Al6N5P [P31m], C substituting for P, 1 in 6 by HSE06 => calculated largest energy gap near the Fermi level 3.205 eV, calculated HOMO-LUMO gap 1.087 eV, total magnetic moment per cell 1 μ_B, largest atomic spin magnetic moment 0.361 μ_B
intermetallic Ba₃Ru₄Ga₄ [I-42m], neutral O in an interstitial position, 33-atom cell, from the pure elements by MACE-MPA-0 (machine-learned potential) => formation energy E_f -2.67 eV
SnSi₅CGe₅ [Pmm2], neutral Si vacancy (site 1 of 5), 48-atom cell by HSE06 => density of states within about 0.4 eV of the Fermi energy 0.148 states/eV per atom
intermetallic HfNbMn₂ [P4/mmm], (110) surface plane, 8.7 Å film by PBEsol => vacuum work function 4.48 eV
intermetallic Y₄RuNi₃ [P4/mmm], (110) surface plane, 7.1 Å film by HSE06 (remark: doubtful: it includes the strain energy of another functional's geometry) => surface energy σ 1.38 J m-2
RhTaO₄ (rhodium tantalum oxide) [P2/c] by r²SCAN => hole effective mass (harmonic mean over directions) 1.577 m0
InAl₃AsSb₃ [Cm] by HSE06 => calculated minimum vertical band gap 0.987 eV, hole effective mass (harmonic mean over directions) 0.183 m0
intermetallic TiPdIn [P6₃/mmc], neutral antisite Pd on the Ti sublattice, 36-atom cell by PBEsol => density of states within about 0.4 eV of the Fermi energy 0.678 states/eV per atom
MgZnTi₂O₆ (magnesium zinc titanium oxide) [R3] by RPA@r2SCAN (remark: doubtful: it includes the strain energy of another functional's geometry) => excess enthalpy over a mechanical mixture of R-3 ZnTiO₃ and R-3 MgTiO₃ 0.675 meV/atom
tetragonal rubidium hexaiodotellurate(IV), neutral Te vacancy, 36-atom cell, from the pure elements by LDA (remark: doubtful: it includes the strain energy of another functional's geometry) => formation energy E_f 2.58 eV
Ca₂CoNi₃As₄ (calcium cobalt nickel arsenide) [C222] by r²SCAN => density of states within about 0.4 eV of the Fermi energy 0.465 states/eV per atom, spin polarization near EF -8.44 %, largest atomic spin magnetic moment 1.506 μ_B
Al₃P₂Sb [Imm2], neutral Al vacancy (next to 2 P and 2 Sb), 54-atom cell, from the pure elements by PET-OMat-S (machine-learned potential) => formation energy E_f 2.61 eV
Hf₂Nb₃TiC₆ (hafnium niobium titanium carbide) [C2/m], (100) surface plane, 4.8 Å film by PBEsol => calculated band-gap energy 0.00 eV
In₅AsSb₄ [I-4], (100) surface plane, 20.3 Å film by PBEsol => surface energy σ 0.57 J m-2
Ruddlesden–Popper antiperovskite Li₇O₂Br₃, neutral O vacancy, 24-atom cell, from the pure elements by PBEsol => formation energy E_f 6.50 eV
intermetallic Ru₂Co [P-6m2] by HSEsol => density of states within about 0.2 eV of the Fermi energy 0.535 states/eV per atom, spin polarization near EF -20.37 %, largest atomic spin magnetic moment 2.193 μ_B
CaCr2B6 [Immm], neutral B vacancy (site 1 of 2), 27-atom cell by r2SCAN+rVV10 => density of states within about 0.4 eV of the Fermi energy 0.382 states/eV per atom
intermetallic Ni₂CuIn [I4/mmm], (100) surface plane, 3.8 Å film by r²SCAN => density of states within about 0.2 eV of the Fermi energy 0.799 states/eV per atom
HfSeH2 [R-3m], sheet, 2 layers by rVV10 => cleaving energy 0.44 J m-2
MgTi₃C (magnesium titanium carbide) [Pm-3m] by HSE12 => density of states within about 0.4 eV of the Fermi energy 0.371 states/eV per atom
RhPd2In4 [I4/mmm], neutral C interstitial, 28-atom cell by HSE06 => density of states within about 0.4 eV of the Fermi energy 0.346 states/eV per atom
intermetallic MgCu₅ [F-43m], Zn substituting for Mg, 1 in 4 by GAM => density of states within about 0.4 eV of the Fermi energy 0.335 states/eV per atom
CaBi₂O₄ (calcium bismuth oxide) [Fdd2], (110) surface plane, 8.2 Å film by HSE12s => valence band maximum below the vacuum level 4.42 eV
Ge2SeTe [Pmc21], sheet, 1 layer by LDA => conduction band minimum below the vacuum level 3.69 eV